First-principles data

crystal; system; theory; remark; result
Zn cluster with 4 atoms on Co(0001); lowest form found, unreacted with the surface; RPBE; "the same calculation in r2SCAN+rVV10 missed its lab check; a larger cell may hold a lower, longer shape"; "energy per atom to break the cluster up completely into isolated adatoms on the surface 0.07 eV; ΔE for detaching one adatom to infinite separation on the surface 0.14 eV; formation energy per atom relative to the bulk metal -0.25 eV; Eb = (E_slab + n E_atom − E_cluster/slab)/n 0.99 eV; reaction energy for dissociation into adsorbed fragments of 2 and 2 atoms 0.23 eV"
a 6-atom Ta cluster on monolayer MoTe2; lowest form found, unreacted with the surface; rev-vdW-DF2; "the same calculation in r2SCAN+rVV10 missed its lab check; rests on an intact structure that is metastable against reacting with the surface"; "energy per atom to break the cluster up completely into isolated adatoms on the surface 3.39 eV; ΔE for detaching one adatom to infinite separation on the surface 4.72 eV; reaction energy for dissociation into adsorbed fragments of 3 and 3 atoms 6.17 eV"